Simulation summary

crystal; space group; case; theory; remark; result
Al2InP3; No. 9; -; PET-OMAD-S (machine-learned potential); -; V/N 21.9 A^3/atom
Zn2AgCa2P3; No. 194; neutral antisite P on the Ag sublattice, 48-atom supercell, referenced to the pure elements; r2SCAN+rVV10; doubtful: it includes the strain energy of another functional's geometry; defect formation energy 1.07 eV
PtNi2Cu3; P-6m2; -; DFT-PBEsol; -; V/N 11.9 A^3/atom
SrNiRuGe2; F222; -; DFT-PBEsol; doubtful: it relaxed to a cell whose proportions differ from the given one's by over 8%; calculated VBM–CBM gap 0.00 eV
InSrBa2; No. 123; -; DFT-PBEsol; -; "elastic stiffness c33 17.23 GPa; elastic stiffness c44 12.61 GPa; Poisson's ratio (Hill) 0.233"
(110) AgCaSr surface; No. 12; 4.0 Å thin film; DFT-HSE06; doubtful: it includes the strain energy of another functional's geometry; γ_surf 0.59 J/m²
SnInSb2; No. 166; -; HISS; -; near-Fermi-level density of states (DOS, window half-width ≈ 0.4 eV) 0.424 states/eV per atom
MnCsBr3; No. 194; -; DFT-r2SCAN; not the ground state; calculated VBM–CBM gap 2.28 eV
Al5Ni4Co3Ti2; No. 99; Li replacing Ni (site 3 of 4), x_Li = 25%; PBEsol+SOC; -; "near-Fermi-level density of states (DOS, window half-width ≈ 0.4 eV) 0.691 states/eV per atom; net spin magnetisation per cell 0.364 Bohr magnetons; largest atomic spin magnetic moment 0.242 Bohr magnetons; maximum absolute site-resolved orbital moment m_orb 0.004 Bohr magnetons"
(110) ordered Mg0.75Zn0.25Au surface; No. 123; 4.6 Å thin film; DFT-HSE06; -; calculated VBM–CBM gap 0.00 eV
SnAgPd4; -; (100) slab, roughly 8 angstroms thick, using the ordered phase's crystallographic axes, outermost palladium atoms replaced by gold; TM; -; electron work function 4.96 eV
SrMg4In8; C2/m; neutral Mg interstitial, 26-atom cell; TASK; -; near-Fermi-level density of states (DOS, window half-width ≈ 0.4 eV) 0.361 states/eV per atom
TiAu2Zn2; Cmcm; (001) surface, 8.6 Å film; r2SCAN+SOC; -; near-Fermi-level density of states (DOS, window half-width ≈ 0.2 eV) 0.588 states/eV per atom
AgCoF4; Cmmm; (010) surface, 14.5 Å film; PBEsol+U; not the ground state; largest atomic spin magnetic moment 3.163 Bohr magnetons
TiTaSi; P31m; Ge substituting for Si (6-fold site), 1 in 9; DFT-PBEsol; doubtful: the average over energy may be far from the value at the Fermi level itself, and can even change the other way; near-Fermi-level density of states (DOS, window half-width ≈ 0.4 eV) 0.785 states/eV per atom
SnSrK2Cl6; No. 146; Ba replacing K (site 2 of 2), site fraction 1/6; DD-RSH-CAM; doubtful; calculated width of the largest electronic gap close to E_F 3.386 eV
KNaTl2O2; Cm; Pb substituting for Tl (site 1 of 2), 1 in 12; DFT-r2SCAN; -; substitutional energy 0.39 eV
(110) NbHf2CN2 surface; No. 107; 11.2 Å thin film; MACE-MPA-0 (machine-learned potential); -; γ_surf 1.54 J/m²
(010) Al2ZnAu2 surface; No. 59; 4.3 Å thin film; HISS+SOC; -; near-Fermi-level density of states (DOS, window half-width ≈ 0.2 eV) 0.300 states/eV per atom
Al4ZnNi2Hf; No. 139; W replacing Hf, site fraction 1/4; GAM; doubtful: it includes the strain energy of another functional's geometry; substitutional energy 1.12 eV
ordered CuInTe0.5Se0.5S; No. 1; -; DFT-HSE06; doubtful; hole effective mass m_h* harmonically averaged over directions 0.258 mₑ
AgZrHf; No. 129; Pb replacing Ag, site fraction 1/8; DFT-r2SCAN; -; near-Fermi-level density of states (DOS, window half-width ≈ 0.4 eV) 0.851 states/eV per atom
K2NiF4-type ZrBa2O4; -; Cs replacing Ba, site fraction 1/10; MACE-MPA-0 (machine-learned potential); -; substitutional energy 3.22 eV
AlCuTi; No. 38; neutral Ti vacancy (next to 5 Al, 7 Cu and 4 Ti), 36-atom supercell, referenced to the pure elements; MACE-MPA-0 (machine-learned potential); -; defect formation energy 2.30 eV